formula, space group, case, theory, result
monoclinic GeNbSi₃W, "Pm, No. 6", -, PET-MAD-S 1.6 (machine-learned potential), modulus of rigidity (Hill average) 155.9 GPa; modulus of elasticity (Hill average) 359.2 GPa; maximum zone-centre vibrational frequency of the computational cell 402.2 1/cm
orthorhombic Ca₂CuO₃, "Immm, No. 71", "(001) facet, film thickness 12.0 Å", MACE-MPA-0 (machine-learned potential), surface energy σ 0.73 J m-2